monoclinic SnRbCsSe3 (space group C2/m); r2SCAN+rVV10; n(Cs 5p) per atom summed over filled states: 6.0; occupied Cs 5p band center relative to the valence band maximum: -7.59 eV; n(Rb 4p) per atom summed over filled states: 6.0; occupied Rb 4p band center relative to the valence band maximum: -10.12 eV; n(Sn 5s) per atom summed over filled states: 1.2; occupied Sn 5s band center relative to the valence band maximum: -7.50 eV
cubic CaLi6Cl8 (space group Fm-3m); DFT-r2SCAN; n(Cl 3p) per atom summed over filled states: 5.7; occupied Cl 3p band center relative to the valence band maximum: -1.17 eV
tetragonal CuCs2Br7 (space group I4/mmm); r2SCAN+rVV10; n(Cs 5p) per atom summed over filled states: 6.0; occupied Cs 5p band center relative to the valence band maximum: -6.89 eV; n(Cu 3d) per atom summed over filled states: 9.4; occupied Cu 3d band center relative to the valence band maximum: -2.64 eV; n(Br 4p) per atom summed over filled states: 5.3; occupied Br 4p band center relative to the valence band maximum: -1.73 eV
orthorhombic MnMgO4 (space group C222_1); r2SCAN+U; n(Mn 3d) per atom summed over filled states: 4.7; band center ε_3d − EF of occupied Mn states: -5.22 eV; n(O 2p) per atom summed over filled states: 4.8; band center ε_2p − EF of occupied O states: -3.54 eV
C8H14CuO12 (space group P21); r2SCAN+rVV10; n(O 2p) per atom summed over filled states: 4.7; occupied O 2p band center relative to the valence band maximum: -4.10 eV
tetragonal MnZr10Sb5 (space group I422); DFT-r2SCAN; n(Zr 4d) per atom summed over filled states: 3.2; band center ε_4d − EF of occupied Zr states: -1.73 eV; n(Mn 3d) per atom summed over filled states: 5.5; band center ε_3d − EF of occupied Mn states: -2.84 eV; n(Sb 5s) per atom summed over filled states: 1.5; band center ε_5s − EF of occupied Sb states: -10.32 eV
TiCo2Zn (space group Fm-3m); DFT-r2SCAN; n(Ti 3d) per atom summed over filled states: 3.1; band center ε_3d − EF of occupied Ti states: -1.93 eV; n(Co 3d) per atom summed over filled states: 7.9; band center ε_3d − EF of occupied Co states: -1.76 eV; n(Zn 3d) per atom summed over filled states: 9.9; band center ε_3d − EF of occupied Zn states: -6.93 eV
tetragonal Bi2Pt7YP2 (space group I4/mmm); DFT-r2SCAN; n(Y 4d) per atom summed over filled states: 2.2; band center ε_4d − EF of occupied Y states: -3.74 eV; n(Pt 5d) per atom summed over filled states: 8.9; band center ε_5d − EF of occupied Pt states: -3.67 eV; n(Bi 6s) per atom summed over filled states: 1.9; band center ε_6s − EF of occupied Bi states: -10.94 eV
trigonal YK2Cs3F9 (space group P-3m1); DFT-r2SCAN; n(F 2p) per atom summed over filled states: 5.7; band center ε_2p − EF of occupied F states: -0.86 eV
tetragonal Sn3AlAg4Sr2 (space group P-4m2); DFT-r2SCAN; n(Ag 4d) per atom summed over filled states: 9.8; band center ε_4d − EF of occupied Ag states: -5.18 eV; n(Al 3p) per atom summed over filled states: 2.4; band center ε_3p − EF of occupied Al states: -2.67 eV; n(Sn 5s) per atom summed over filled states: 1.6; band center ε_5s − EF of occupied Sn states: -7.42 eV
YNi4Sn6 (space group I-42m); DFT-r2SCAN; n(Y 4d) per atom summed over filled states: 2.2; band center ε_4d − EF of occupied Y states: -2.89 eV; n(Ni 3d) per atom summed over filled states: 9.0; band center ε_3d − EF of occupied Ni states: -2.37 eV; n(Sn 5s) per atom summed over filled states: 1.5; band center ε_5s − EF of occupied Sn states: -7.92 eV
monoclinic Ba2GeS5 (space group Cm); r2SCAN+rVV10; n(Ba 5p) per atom summed over filled states: 6.0; occupied Ba 5p band center relative to the valence band maximum: -12.65 eV; n(Ge 4s) per atom summed over filled states: 1.2; occupied Ge 4s band center relative to the valence band maximum: -10.19 eV; n(Ge 4p) per atom summed over filled states: 2.3; n(S 3p) per atom summed over filled states: 4.8
Cu2HgGeTe3S (space group Cm); r2SCAN+rVV10; n(Cu 3d) per atom summed over filled states: 9.8; band center ε_3d − EF of occupied Cu states: -2.43 eV; n(Hg 5d) per atom summed over filled states: 10; band center ε_5d − EF of occupied Hg states: -7.46 eV; n(Ge 4s) per atom summed over filled states: 1.4; band center ε_4s − EF of occupied Ge states: -9.83 eV
monoclinic Al4GeO8 (space group C2/m); DFT-r2SCAN; n(O 2p) per atom summed over filled states: 5.1; occupied O 2p band center relative to the valence band maximum: -2.93 eV
orthorhombic Ga2RhSr (space group Cmcm); DFT-r2SCAN; n(Rh 4d) per atom summed over filled states: 8.5; band center ε_4d − EF of occupied Rh states: -2.44 eV; n(Ga 4s) per atom summed over filled states: 1.2; band center ε_4s − EF of occupied Ga states: -6.46 eV; n(Ga 4p) per atom summed over filled states: 2.3; band center ε_4p − EF of occupied Ga states: -2.70 eV
hexagonal BiPtLa (space group P6_3mc); r2SCAN+rVV10; n(Bi 6s) per atom summed over filled states: 1.6; band center ε_6s − EF of occupied Bi states: -11.76 eV; n(Bi 6p) per atom summed over filled states: 3.4; band center ε_6p − EF of occupied Bi states: -3.37 eV